## Mo2HF7 (I41md, no. 109)
r²SCAN+U results
formation energy from the elements: -2.52 eV/atom

## Mg5Ir2Pt (I4/mcm, no. 140)
r2SCAN meta-GGA results
formation energy from the elements: -0.41 eV/atom

## Gd8C3S6 (P-31m)
DFT (PBE) results
formation energy from the elements: -1.47 eV/atom

## SrCaSi (Pnma, no. 62)
r²SCAN+rVV10 results
formation energy from the elements: -0.56 eV/atom

## Co3BeP2 (P21, no. 4), ISPIN = 1
r2SCAN meta-GGA results
formation energy from the elements: -0.34 eV/atom

## Sc3BePb (Pm-3m)
r2SCAN meta-GGA results
formation energy from the elements: -0.13 eV/atom

## brucite Mg(OH)2 (P-3m1), no spin
r²SCAN+rVV10 results
formation energy from the elements: -1.91 eV/atom
lab value: Mg(OH)2 (brucite, P-3m1): formation enthalpy = -924.66 kJ/mol (298.15 K)

## Si2B2O7 (Cm, no. 8)
r2SCAN meta-GGA results
formation energy from the elements: -2.77 eV/atom

## VMoO4F3 (Cmc21, no. 36)
r²SCAN+rVV10 results
formation energy from the elements: -2.51 eV/atom

## Ca2BN2(N3) (R-3m, no. 166)
DFT (PBE) results
formation energy from the elements: -0.72 eV/atom

## Li3FeNbO5 (Cm, no. 8)
r²SCAN+U results
formation energy from the elements: -2.42 eV/atom

## LiMn4O8 (Cm)
r²SCAN+U+rVV10 results
formation energy from the elements: -1.92 eV/atom

## Pt3Sb2Se2 (C2/m, no. 12)
r2SCAN meta-GGA results
formation energy from the elements: -0.34 eV/atom

## RbMn2Be2As3 (P4mm)
r²SCAN+rVV10 results
formation energy from the elements: -0.42 eV/atom

## AcSn2IBr6 (P21/m, no. 11)
r²SCAN+rVV10 results
formation energy from the elements: -1.39 eV/atom

## Ti2Co (Fd-3m, no. 227)
r2SCAN meta-GGA results
formation energy from the elements: -0.21 eV/atom

## Sr2CuTaO6 (I4/m)
HSE06 hybrid DFT results
formation energy from the elements: -2.41 eV/atom

## NdMnRh3B (P6/mmm, no. 191)
r2SCAN meta-GGA results
formation energy from the elements: -0.68 eV/atom

## ScTi2Zn2 (I4/mmm, no. 139)
DFT (PBE) results
formation energy from the elements: -0.23 eV/atom

## antiferrodistortive SrTiO3
DFT (PBE) results
formation energy from the elements: -3.14 eV/atom
lab value: SrTiO3 (Pm-3m): formation enthalpy = -398.9 kcal/mol

## AgMn2F6 (R3, no. 146)
r²SCAN+U results
formation energy from the elements: -2.46 eV/atom

## Cs2Cu3HfF12 (R-3m, no. 166)
r2SCAN meta-GGA results
formation energy from the elements: -2.77 eV/atom

## ThAs (Fm-3m, no. 225)
r²SCAN+rVV10 results
formation energy from the elements: -1.60 eV/atom

## Sr4As2O (I4/mmm, no. 139)
HSE06 hybrid DFT results
formation energy from the elements: -1.72 eV/atom